{"compound": "NbAuLi", "space_group": "Cmme", "method": "DFT-r2SCAN", "density [g/cm³]": 9.704, "mean distance to the nearest neighbour [Å]": 2.725, "lattice constant a [Å]": 3.945, "lattice constant b [Å]": 4.081, "lattice constant c [Å]": 12.62, "mean distance from the Li site to its 12 nearest neighbours [Å]": 2.893}
{"compound": "Cu2CdSnSe2S2", "space_group": "Fmm2", "method": "mTASK", "computed band gap [eV]": 0.6}
{"compound": "Li3Tl", "space_group": "Fm-3m", "system": "under biaxial strain of +0.5% in the (111) plane", "method": "DFT-PBEsol", "density of states within about 0.2 eV of the Fermi level [states/eV per atom]": 0.385, "mean Fermi velocity [10⁵ m/s]": 8.553, "energy relative to the unstrained cell [meV/atom]": 0.184, "mean in-plane stress, positive in tension [GPa]": 0.315}
{"compound": "Ti5Ru4Al", "space_group": "P4/mmm", "method": "DFT-r2SCAN", "density of states within about 0.2 eV of the Fermi level [states/eV per atom]": 0.483}
{"compound": "BaLa2Ru", "space_group": "R3m", "method": "MACE-MPA-0 (machine-learned potential)", "shear modulus (Hill average) [GPa]": 8.22, "Young's modulus (Hill average) [GPa]": 21.79, "elastic constant C11 [GPa]": 40.19, "elastic constant C12 [GPa]": 20.66, "elastic constant C13 [GPa]": 12.63, "elastic constant C33 [GPa]": 24.85}
{"compound": "ordered Sn0.5Si0.25Ge0.25Se2", "space_group": "P-1", "method": "DFT (LDA)", "remark": "doubtful: it includes the strain energy of another functional's geometry", "formation energy [eV per atom]": -0.3}
{"compound": "Ca2AlGaO5", "space_group": "Cm", "method": "DFT-r2SCAN", "volume [Å³ per atom]": 12}
{"compound": "ordered In0.375Al0.625P0.75As0.25", "space_group": "R3m", "system": "at the lattice parameters of In3Al5P6Sb2", "method": "DFT-r2SCAN", "mean distance to the nearest neighbour [Å]": 2.482, "mean distance from the As site to its 4 nearest neighbours [Å]": 2.541}
{"compound": "ordered AgBr0.5I0.5Cl", "space_group": "P1", "method": "rVV10", "formation energy [eV per atom]": -0.5}
{"compound": "Cs2Li4Br5Cl", "space_group": "I-42m", "system": "1 GPa", "method": "PET-OMat-S+D3(BJ) (machine-learned potential)", "remark": "without LO-TO splitting", "highest zone-center phonon frequency [cm⁻¹]": 416}
{"compound": "YRhC2", "space_group": "Amm2", "system": "+2% uniaxial strain along [010], other dimensions held", "method": "DFT-PBEsol", "remark": "doubtful", "mean Fermi velocity [10⁵ m/s]": 3.528}
{"compound": "Be2ZnCdTe4", "space_group": "Pc", "method": "WC", "remark": "doubtful: it includes the strain energy of another functional's geometry", "formation energy [eV per atom]": -0.4}
{"compound": "Mg3CdZn2O6", "space_group": "P3m1", "method": "DFT (LDA)", "hole mass (harmonic mean over directions) [m_e]": 0.799}
{"compound": "ordered Cd0.25Hg0.5Zn0.25Te0.75S0.25", "space_group": "Cm", "method": "DFT-HSE06", "volume [Å³ per atom]": 31}
{"compound": "CsRbHgGeSe4", "space_group": "I222", "method": "DFT-r2SCAN", "volume [Å³ per atom]": 32}
{"compound": "Mg2InN", "space_group": "R-3m", "method": "DFT-PBEsol", "remark": "without LO-TO splitting", "highest zone-center phonon frequency [cm⁻¹]": 489}